DFT results

chalcopyrite AGS
functional: BEEF-vdW
E_form: -0.6 eV atom⁻¹
expt.: formation enthalpy = -302.8 kJ/mol (298 K, EMF)

MgS2 [R-3m]
functional: PET-OMat-S (machine-learned potential)
atomic volume: 21 Å3/atom